| compound | space group | case | method | remark | result |
|---|---|---|---|---|---|
| SrYCuSe3 | P21/m | P substituting for Se (next to 1 Cu), 1 in 12 | r2SCAN | - | lattice parameter a 8.593 Å; length of lattice vector b 4.054 Å; length of lattice vector c 9.042 Å; mean separation between the doped site and its nearest neighbour (NN) 2.293 Å; relative variation of the volume per atom -0.067 % |
| MgCd₃SeTe₃ | Amm2, #38 | arsenic atom occupying a selenium lattice site, 1-in-4 replacement | r2SCAN | - | lattice parameter a 4.528 Å; length of lattice vector b 9.109 Å; length of lattice vector c 12.85 Å; mean distance between the dopant and its 4 nearest neighbours 2.613 Å; relative variation of the volume per atom -0.188 % |
| Sn₈Si₇C | Cm, #8 | - | PBEsol | - | lattice parameter a 7.192 Å; length of lattice vector b 4.152 Å; length of lattice vector c 27.47 Å |
| ScGaMgO4 | R3m | Al substituting for Mg, 1 in 4 | r2SCAN | - | lattice parameter a 3.293 Å; length of lattice vector c 25.27 Å; mean distance between the dopant and its 4 nearest neighbours 1.797 Å; relative variation of the volume per atom 0.191 % |
| Ba₄Ga | I4/m, #87 | - | r2SCAN | - | lattice parameter a 11.00 Å; length of lattice vector c 4.216 Å |
| LiZrCu₄ | F4̄3m, #216 | - | r2SCAN | - | lattice parameter a 6.921 Å; mass per unit volume 7.058 g cm⁻³; mean nearest-neighbour distance 2.576 Å; mean interatomic distance between copper and its 6 nearest neighbouring atoms 2.447 Å |
| V2MoIr | Fm-3m | Sn substituting for V, 1 in 16 | r2SCAN | - | lattice parameter a 6.088 Å; mean distance between the dopant and its 8 nearest neighbours 2.706 Å; relative variation of the volume per atom 1.505 % |
| VTa₄NbC₆ | P3̄m1, #164 | - | r2SCAN | - | lattice parameter a 3.132 Å; length of lattice vector c 15.25 Å |
| L12 Pd₃Sn | - | nickel atom occupying a palladium lattice site, with 4.17% nickel | r2SCAN | - | lattice parameter a 3.992 Å; mean distance between the dopant and its 12 nearest neighbours 2.785 Å; relative variation of the volume per atom -0.667 % |
| Cu₂InAlS₄ | Fmm2, #42 | - | HSE06 | doubtful: a label or description may not fit the structure that was computed | lattice parameter a 7.668 Å; length of lattice vector b 7.664 Å |
| Sn3SbBi3 | P-1 | - | r2SCAN | - | lattice parameter a 7.059 Å; length of lattice vector b 7.059 Å; length of lattice vector c 9.373 Å |
| Zr₄NbGa₃ | I4/mcm, #140 | - | r2SCAN | - | lattice parameter a 10.77 Å; length of lattice vector c 5.304 Å; mass per unit volume 7.196 g cm⁻³; mean nearest-neighbour distance 2.776 Å; minimum nearest-neighbour distance 2.652 Å |
| BaSrAg2P2 | P-3m1 | - | r2SCAN | - | lattice parameter a 4.455 Å; length of lattice vector c 8.619 Å |
| 4H-silicon carbide | P6₃mc, #186 | silver atom occupying a silicon lattice site (site 1 of 2), with 25% silver | r2SCAN | - | lattice parameter a 3.087 Å; length of lattice vector c 10.89 Å; mean distance between the dopant and its 4 nearest neighbours 2.166 Å; relative variation of the volume per atom 8.746 % |
| Y₆SbP₂Se₃ | P1̄, #2 | arsenic atom occupying a phosphorus lattice site, 1-in-6 replacement | r2SCAN | - | lattice parameter a 4.102 Å; length of lattice vector b 8.286 Å; length of lattice vector c 9.219 Å; mean distance between the dopant and its 6 nearest neighbours 2.863 Å; relative variation of the volume per atom 0.427 % |
| LiBa2GaS4 | P21/m | As substituting for S (site 1 of 3), 1 in 16 | HSE06 | - | lattice parameter a 7.237 Å; length of lattice vector b 7.033 Å; length of lattice vector c 8.313 Å; mean distance between the dopant and its 2 nearest neighbours 2.533 Å; relative variation of the volume per atom 1.183 % |